Simulation summary

Ag$_7$Cu$_2$ (space group I4/mmm) by r²SCAN => density of states within about 0.2 eV of the Fermi level 0.262 states/eV per atom
Ni4In3Sn2Sb (space group P3m1), on the lattice of Pd4In3Sn2Sb by DFT-LDA => density of states within about 0.2 eV of the Fermi level 0.465 states/eV per atom
InAlTe$_3$ (space group Pm$\bar{3}$m) by GGA-PBEsol (remark: doubtful) => density of states within about 0.2 eV of the Fermi level 0.529 states/eV per atom
Fe$_5$Pt$_2$ (space group C2/m) by TM => density of states within about 0.2 eV of the Fermi level 0.740 states/eV per atom, spin polarisation near the Fermi level -42.42 %, largest spin moment on one atom 2.797 μB
ScNiTiSi$_2$ (space group C2/m) by vdW-DF2 => density of states within about 0.2 eV of the Fermi level 0.557 states/eV per atom
SrIn (space group R$\bar{3}$m), initial space group R$\bar{3}$m by r²SCAN => density of states within about 0.2 eV of the Fermi level 0.228 states/eV per atom, mean Fermi velocity 3.064 10⁵ m/s, shear modulus (Hill average) 15.57 GPa, Young's modulus (Hill average) 38.35 GPa, elastic constant C11 48.28 GPa, elastic constant C12 22.11 GPa
LuCu$_2$Si (space group Cmcm) by r²SCAN => density of states within about 0.2 eV of the Fermi level 0.377 states/eV per atom
C$_2$CuN$_2$Se$_2$ (space group C2/m), at 2 GPa by SOGGA11 (remark: doubtful) => density of states within about 0.2 eV of the Fermi level 0.365 states/eV per atom, largest spin moment on one atom 0.000 μB
Cd$_3$PbSe$_4$ (space group Pm$\bar{3}$m) by GGA-PBEsol => density of states within about 0.2 eV of the Fermi level 0.151 states/eV per atom, shear modulus (Hill average) 28.58 GPa, Young's modulus (Hill average) 74.82 GPa, elastic constant C11 120.2 GPa, elastic constant C12 37.89 GPa, elastic constant C44 22.30 GPa
Au2Mg (space group P63/mmc), on the lattice of Au2Al by GGA-PBEsol => density of states within about 0.2 eV of the Fermi level 0.289 states/eV per atom
ordered In$_{0.75}$Ga$_{0.25}$As (space group I4/mmm), at 1.5 GPa by GGA-PBEsol => density of states within about 0.2 eV of the Fermi level 0.531 states/eV per atom
NiPt$_4$Al$_5$ (space group P3m1) by GGA-PBEsol => density of states within about 0.2 eV of the Fermi level 0.413 states/eV per atom
Hf$_2$Pd$_3$Au$_4$ (space group C2/m) by AM05 => density of states within about 0.2 eV of the Fermi level 0.320 states/eV per atom
Ga3Pd2U (space group #191) by GGA-PBEsol (remark: not the ground state) => density of states within about 0.2 eV of the Fermi level 1.499 states/eV per atom, spin polarisation near the Fermi level 75.52 %, largest spin moment on one atom 2.044 μB; vs experiment: Ga3Pd2U (BaB2Pt3 type, P63/mmc): ordered moment = 0.5 μB (for U, neutron diffraction)
Cd$_4$Co (space group Ibam) by GGA-PBEsol (remark: doubtful) => density of states within about 0.2 eV of the Fermi level 0.541 states/eV per atom, largest spin moment on one atom 1.200 μB
NbW$_3$Mo (space group Fmm2), at 2 GPa by MS-PBEl => density of states within about 0.2 eV of the Fermi level 0.434 states/eV per atom
TaGe (space group P6$_3$/mmc) by GGA-PBEsol => density of states within about 0.2 eV of the Fermi level 0.847 states/eV per atom
W$_3$Pb (space group Pm$\bar{3}$n), (111) biaxial strain, ε$_∥$ = +1.5%, ε$_⊥$ = 0 by GGA-PBEsol => density of states within about 0.2 eV of the Fermi level 0.595 states/eV per atom, energy relative to the unstrained cell 12.00 meV/atom, mean in-plane stress, positive in tension 7.383 GPa
Ca$_2$MgAuN (space group P4/mmm), constrained to the Ca$_2$MgZnN lattice by GGA-PBEsol => density of states within about 0.2 eV of the Fermi level 0.542 states/eV per atom, shear modulus (Hill average) 34.49 GPa, Young's modulus (Hill average) 86.69 GPa, elastic constant C11 110.5 GPa, elastic constant C12 23.07 GPa, elastic constant C13 36.97 GPa
ordered Sn$_{0.25}$Ge$_{0.75}$S (space group Pmmm) by DFT-LDA => density of states within about 0.2 eV of the Fermi level 0.035 states/eV per atom
TiMnPt$_2$ (space group P4/mmm) by SCAN+rVV10 (remark: doubtful) => density of states within about 0.2 eV of the Fermi level 0.598 states/eV per atom, mean Fermi velocity 3.415 10⁵ m/s, spin polarisation near the Fermi level -87.45 %, largest spin moment on one atom 3.529 μB
Zr$_2$Pt$_3$ (space group I4/mmm) by DFT-LDA => density of states within about 0.2 eV of the Fermi level 0.525 states/eV per atom
Mg$_2$Ge$_2$Se$_3$Te$_3$ (space group Cm) by r2SCAN+rVV10 => density of states within about 0.2 eV of the Fermi level 0.110 states/eV per atom
LaNbCo$_4$ (space group F$\bar{4}$3m) by AM05 => density of states within about 0.2 eV of the Fermi level 1.322 states/eV per atom
Sc$_2$SbSe (space group R$\bar{3}$m) by DFT-LDA => density of states within about 0.2 eV of the Fermi level 0.503 states/eV per atom, mean Fermi velocity 4.795 10⁵ m/s
RhCaSe3 (space group #63) by GGA-PBEsol => density of states within about 0.2 eV of the Fermi level 0.460 states/eV per atom
Ag3Cu2NiIn2 (space group R3m) by GGA-PBEsol => density of states within about 0.2 eV of the Fermi level 0.304 states/eV per atom
CrFeIr2 (space group Pmmm) by PBEsol+SOC (remark: doubtful) => density of states within about 0.2 eV of the Fermi level 1.038 states/eV per atom, largest spin moment on one atom 2.264 μB, largest orbital moment on one atom, in size 0.107 μB
Cd2Zn4NiRe (space group #123) by EV93 => density of states within about 0.2 eV of the Fermi level 0.399 states/eV per atom
tantalum(IV) selenide (space group Fmm2), biaxial ε$_∥$ = -1%, (010) plane by rVV10 => density of states within about 0.2 eV of the Fermi level 0.842 states/eV per atom, mean Fermi velocity 2.522 10⁵ m/s, energy relative to the unstrained cell 2.808 meV/atom, mean in-plane stress, positive in tension -1.989 GPa
Cu$_5$AgP (space group P4/mmm) by GGA-PBEsol => density of states within about 0.2 eV of the Fermi level 0.328 states/eV per atom
Nb$_2$CO$_2$ (space group R$\bar{3}$m) by vdW-DF-cx => density of states within about 0.2 eV of the Fermi level 0.198 states/eV per atom